compound, system, theory, remark, quadrupole coupling C_Q of ¹⁷O [MHz], field-gradient asymmetry η
amorphous InGaZnO4 of low density (5.53 g/cm³), "O atom (bonded to 1 Ga and 2 Zn; to 1 Ga and 3 Zn without the defect; 2.88 Å from the defect) at an O vacancy (charge +2; the missing O was bonded to 1 Ga and 3 Zn; nearest metals Ga at 2.3 Å, Zn at 2.6 Å, Zn at 3.1 Å, Zn at 3.5 Å and Ga at 3.6 Å)", r²SCAN, such values missed their lab check; a learned potential made the glass, 3.88, 0.12